Calculations on Ba1 Pd1 Rh1 [Imma] with r2SCAN meta-GGA yield a width of the photon-energy interval showing hyperbolic behaviour of 0.00 eV, a C* of 4, a lightness L* of 74, an a* (CIE 1976 L*a*b*) of 4, a CIE b* of 2 and a minimum ħω_p over polarizations of 2.93 eV.

With r2SCAN meta-GGA, we obtain for Ag4 Ca3 Pb2 [P-6m2] a net magnetization of 0.00 μ_B/atom.

Calculations on Os1 Sc1 Tc1 W1 [P4/nmm] with r2SCAN meta-GGA yield a net magnetization of 0.00 μ_B/atom.

With r2SCAN meta-GGA, we obtain for Al1 Pd2 Y1 [P63/mmc] a net magnetization of 0.00 μ_B/atom.

Calculations on full-Heusler LiIrGa2 with r2SCAN meta-GGA yield a D_calc of 10.27 g/cm³, a cohesive energy Ec of 4.13 eV per atom and a D(EF) of 0.36 per eV per atom.

With r2SCAN+rVV10, we obtain for cesium trifluoride [R-3m] a heat of formation of -1.64 eV per atom.

With r2SCAN+D4, we obtain for Br2 Ho4 O5 [P-4m2] a D_calc of 7.62 g/cm³.

Calculations on Bi3 Sr1 [Pm-3n] with DFT (PBE) yield a net magnetization of 0.00 μ_B/atom.

With r2SCAN meta-GGA, we obtain for Ag3 Mg2 Sr1 [Cmmm] an atomic volume of 22.9 Å³/atom.

With r2SCAN+rVV10, we obtain for lanthanum monogermanide [Cmcm] a net magnetization of 0.18 μ_B/atom.

Calculations on Sb2O3 [P21/m] with r2SCAN+rVV10 yield a net magnetization of 0.00 μ_B/atom.

Calculations on Se4 Ta1 Ti1 [P2/m] with r2SCAN, from the Fermi surface yield a mean plasma frequency of 3.54 eV.

Calculations on Ti2 Zr1 [P6/mmm] with DFT (PBEsol) yield a D_calc of 5.55 g/cm³ and a D(EF) of 1.12 per eV per atom.

Calculations on Pt1 Te1 [R-3m] with r2SCAN+rVV10 yield a net transport spin polarization along the majority-spin direction of 0.0 %.

Calculations on I4 Na2 Sn1 [C2/m] with r2SCAN meta-GGA yield a heat of formation of -1.07 eV per atom.

Calculations on H2 Pa1 [Fm-3m] with r2SCAN meta-GGA yield a maximum on-site magnetic moment of 0.82 μ_B, a magnetisation μ0M of 0.00 T, a modulus of the electron spin polarization P(EF) of 0.0 % and an energy change from FM to the most stable non-FM ordering of -94 meV per magnetic atom.

Calculations on ordered Cs0.5K0.5TlPb [P4mm] with a learned potential, quasi-harmonic to first order, on a structure that the potential relaxed and DFT didn't yield an orientationally averaged coefficient of linear thermal expansion α at 300 K from a machine-learned interatomic potential of 28.2 10⁻⁶/K, an average Grüneisen parameter at 300 K from a machine-learning potential of 1.29, an αV KT (300 K, ML potential) of 1.42 MPa/K, a linear thermal expansion coefficient along the a axis at 300 K from a machine-learning potential of 30.0 10⁻⁶/K, a MLIP-predicted axial thermal expansion coefficient αb at 300 K of 30.0 10⁻⁶/K and a thermal expansion coefficient along the c axis at 300 K from a machine-learned potential of 24.6 10⁻⁶/K.

With DFT (PBEsol), we obtain for Zr4RuCu [I422] an atomic volume of 18.7 Å³/atom.

With r2SCAN+rVV10 with independent particles and r2SCAN+rVV10's gap, where absorption reaches 1 per μm, we obtain for Cs1 Te3 Y1 Zn1 [Cmcm] (gap: own, wavelength: 2000, thickness: 500) a photon energy at α = 1 × 10⁴ cm⁻¹ of 1.94 eV.

Calculations on In1 S4 Sn5 Ta2 [P-6m2] with r2SCAN+rVV10 yield an atomic volume of 22.8 Å³/atom.

Calculations on Cl2 In2 Pb3 Se3 [R3m] with r2SCAN with spin-orbit coupling yield a Rashba spin-orbit coupling strength at the top of the valence band in r2SCAN of 1.06 eV Å and a valley splitting at the valence band maximum (r2SCAN) of 0.000 meV.

Calculations on Lu2Rh3Cd [P-3m1] with r2SCAN meta-GGA yield a net magnetization of 0.00 μ_B/atom.

With r2SCAN+rVV10, we obtain for As2O3 [Pc] a net magnetization of 0.00 μ_B/atom.

Calculations on cuprous cyanide [R3m] with r2SCAN+D4 yield a net magnetization of 0.00 μ_B/atom.